Computed values

Formula & Space group & Case & Functional & Remark & Result \\
\hline
Sc2Co6B & Fm-3m & neutral Co vacancy, 36-atom cell & DFT (PBEsol) & doubtful & spin polarization around the Fermi energy -10.22 %; total spin magnetic moment of the cell 4.571 μ_B \\
14H polytype of lead iodide & - & nanosheet, 2-layer slab & rVV10 & - & EA 4.10 eV \\
Sn$_3$YLa$_4$ & I4/mcm & (1 0 0) facet, 12.4 Å slab & r2SCAN meta-GGA & - & average nearest-neighbor distance 3.209 Å; extent of the slab's atomic coordinates along the surface normal 11.39 Å; closest atom–atom distance 3.112 Å \\
FeBaP & P4/nmm & (1 0 0) facet, 17.1 Å slab & r2SCAN meta-GGA & - & average nearest-neighbor distance 2.496 Å; extent of the slab's atomic coordinates along the surface normal 16.14 Å; closest atom–atom distance 2.139 Å \\
SnMo$_3$S$_6$Se$_2$ & P3m1 & substitutional aluminum impurity at the tin site (AlSn), 1/4 substitution & rVV10 & - & near-Fermi-level density of states (DOS, window half-width ≈ 0.4 eV) 0.117 states/eV per atom \\
Zn$_3$IrLa$_4$ & Fmmm & - & r2SCAN meta-GGA & doubtful: the differences between the cells may be largely numerical noise or rounding & c lattice constant 14.92 Å \\
CuPS$_3$ & P4$_2$/mnm & substitutional tin impurity at the phosphorus site (SnP), 1/8 substitution & HSE06 hybrid DFT & - & ΔE$_{sub}$ 0.79 eV \\
Pd2GeO6 & C2/m & sheet, 1 layer & HSE06+D3(BJ) & doubtful: it includes the strain energy of another functional's geometry & formation energy from the elements -0.58 eV atom⁻¹ \\
ZnCdTaN3 & C2/m & - & DFT (PBEsol) & doubtful & directionally averaged hole effective mass (harmonic mean) 0.576 m_e \\
ordered Zr$_{0.6}$Ti$_{0.4}$N & I4/mmm & (0 0 1) facet, 11.1 Å slab & PBEsol+DMFT & - & calculated electronic band gap 0.00 eV \\
gadolinium(III) telluride & Pnma & (0 0 1) facet, 11.6 Å slab & DFT (PBEsol) & - & surface energy γ 0.77 J/m2 \\
Y$_5$GeTe$_4$ & I4/m & (0 0 1) facet, 6.0 Å slab & r2SCAN+rVV10 & - & near-Fermi-level density of states (DOS, window half-width ≈ 0.2 eV) 0.515 states/eV per atom \\